Computed values

Within SevenNet-0 (machine-learned potential), tetragonal Pd$_{2}$SSe (No. 115) is found to have a formation energy from the elements of -0.39 eV per atom.
Within GGA-PBEsol, hexagonal BiF$_{3}$ (No. 194) (pressurized to 10 GPa) is found to have a median optical transition energy of 7.929 eV.
Within MS2, WMo3S2Te6 (Imm2) (+0.5% biaxial strain in the (010) plane) is found to have a computed minimum direct band gap of 0.534 eV.
Within B3PW91, 6H-SiC (P63mc) is found to have a computed electronic band gap of 3.42 eV. As measured, it has a band gap of 2.9 eV (6H, 298 K).
tetragonal TiMoPt$_{4}$Ag$_{2}$ (No. 115) was studied in EAM (force field), where its lowest optical phonon frequency at Γ (imaginary shown as negative) equals 71.99 cm-1.
Within r²SCAN, NiAs-type NbS (No. 194) (ε_[1$\bar{1}$00] = +1.5%, uniaxial) is found to have an electronic density of states near the Fermi level (within about 0.2 eV) of 0.652 states/eV per atom, a ⟨v$_{F}$⟩ of 5.380 10⁵ m/s, an elastic strain energy of 1.814 meV atom⁻¹ and a uniaxial tensile stress (negative in compression) of 2.559 GPa.
tetragonal Fe$_{8}$GaC$_{4}$ (No. 87) (at the lattice parameters of Fe$_{8}$GaN$_{4}$) was studied in GGA-PBEsol, where its mean distance to the closest neighbouring atom equals 1.922 Å and its average nearest-neighbor distance at the 6-coordinate C site equals 1.893 Å.
Within SevenNet-l3i5 (machine-learned potential), trigonal Cd$_{5}$ZnS$_{3}$Se$_{3}$ (No. 156) is found to have a lowest optical phonon frequency at Γ (imaginary shown as negative) of 22.76 cm-1.
Within r²SCAN, hexagonal VSn$_{2}$ (No. 181) (at the lattice parameters of NbSn$_{2}$) is found to have an electronic density of states near the Fermi level (within about 0.2 eV) of 0.351 states/eV per atom, a spin polarization P close to the Fermi level of -36.52 % and a highest spin moment of any atom of 1.233 μ_B.
Hg3ZnSTe3 (R3m) was studied in GGA-PBEsol (remark: without LO-TO splitting), where its highest-frequency Γ mode without LO–TO splitting equals 247 cm-1.
Within r²SCAN, trigonal PbZn$_{5}$Se$_{2}$Te$_{4}$ (No. 156) is found to have a formation energy from the elements of -0.56 eV per atom.
Within rSCAN, trigonal BiNi$_{2}$F$_{9}$ (No. 150) is found to have a net spin moment of 0.17 μB/atom.
Ta3GaC2 (P63/mmc) was studied in PET-OMAD-S (machine-learned potential), where its elastic stiffness c44 equals 149.8 GPa, its Poisson's ratio ν$_{H}$ in the Hill approximation equals 0.276, its longitudinal acoustic velocity (polycrystalline average) equals 5.162 km/s, its transverse sound velocity v$_{t}$ of the polycrystalline aggregate equals 2.871 km/s and its Debye temperature from elastic constants equals 405.0 K.
Within SevenNet-0 (machine-learned potential), tetragonal SrAu$_{3}$Sn (No. 129) is found to have a K$_{0}$ of 61 GPa.
Na2PtC6N6 (P-31m) (+1.5% biaxial strain in the (0001) plane, other dimensions held) was studied in GGA-PBEsol (remark: doubtful), where its direction-averaged hole mass m$_{h}$ (harmonic mean) equals 4.060 mₑ.
Within rev-vdW-DF2, orthorhombic Ta$_{3}$W (No. 71) is found to have a mean atomic volume of 17.4 Å^3/atom.
monoclinic Ni$_{5}$Ge$_{2}$Si$_{3}$ (No. 10) (pressurized to 4.5 GPa) was studied in r²SCAN, where its mean atomic volume equals 11.8 Å^3/atom.
orthorhombic Zr$_{8}$Co$_{3}$Cu (No. 21) (under biaxial strain of +0.5% in the (010) plane) was studied in MACE-MPA-0 (machine-learned potential), where its elastic strain energy equals 0.355 meV atom⁻¹ and its average in-plane stress (tensile positive) equals 0.608 GPa.
tetragonal HfCrPd$_{6}$ (No. 123) was studied in r²SCAN, where its mean atomic volume equals 15.4 Å^3/atom.
Fe3Co3Ni (I4mm) (-1.2% biaxial strain in the (110) plane) was studied in r²SCAN, where its unit-cell edge length a equals 2.494 Å, its c lattice constant equals 25.20 Å, its calculated density equals 8.546 g/cc, its mean distance to the closest neighbouring atom equals 2.458 Å, its shortest Fe–neighbor distance in the first coordination shell equals 2.473 Å and its first-shell Fe bond distance (max.) equals 2.642 Å.
NaScTi2O6 (R3) was studied in GGA-PBEsol, where its elastic stiffness c33 equals 210.4 GPa, its elastic stiffness c44 equals 55.02 GPa, its Poisson's ratio ν$_{H}$ in the Hill approximation equals 0.302, its longitudinal acoustic velocity (polycrystalline average) equals 7.810 km/s, its transverse sound velocity v$_{t}$ of the polycrystalline aggregate equals 4.157 km/s and its Debye temperature from elastic constants equals 624.7 K.
monoclinic Pd$_{3}$RuTe$_{6}$ (No. 8) was studied in MACE-MPA-0 (machine-learned potential), where its mean atomic volume equals 24.9 Å^3/atom.
Within HISS, rhombohedral LiIrSi$_{2}$O$_{6}$ (No. 146) (remark: doubtful) is found to have a m$_{e}$* of 0.82 mₑ.
Within revTPSS, orthorhombic MgCuSn$_{2}$ (No. 63) (remark: doubtful: it includes the strain energy of another functional's geometry) is found to have a formation energy from the elements of -0.09 eV per atom.